First-principles data

At the r²SCAN level, TaPt5Si [P4/mmm] shows an average volume per atom of 15.5 Å³/atom.